{"formula": "the reaction CH3NH* → CH2NH* + H* on Ru(10-15)", "xc": "harmonic transition-state theory on rev-vdW-DF2", "remark": "this method missed its lab check on barriers", "log10 of the forward rate constant in s⁻¹ at 200 °C": 8.5, "log10 of the forward rate constant in s⁻¹ at 300 °C": 9.3, "log10 of the forward rate constant in s⁻¹ at 400 °C": 9.8, "300 °C reverse rate constant per site at unit coverages, log10(k/s⁻¹)": 6.8}
{"formula": "the reaction MoO2Cl2* → MoOCl2* + O* on Mo(321) precovered with 10.8 H per nm²", "case": "1.11 nm² cell", "xc": "harmonic transition-state theory on rev-vdW-DF2", "remark": "this method missed its lab check on clean surfaces' barriers; a pose with a barely broken bond is lower; an adsorbed state may be short-lived; it may split as it lands; the layer rearranges into a higher form than its reference, and a lower one may exist; may be too fast, as any rise to the separated fragments isn't counted", "log10 of the forward rate constant in s⁻¹ at 200 °C": 8.4, "log10 of the forward rate constant in s⁻¹ at 300 °C": 9.3, "log10 of the forward rate constant in s⁻¹ at 400 °C": 9.9}